* Sc5MgB4N4 (No. 166): DFT-r2SCAN formation energy from the elements -1.4 eV per atom
* bismuth titanium fluoride Bi8TiF6 (No. 11): DFT-r2SCAN formation energy from the elements -1.6 eV per atom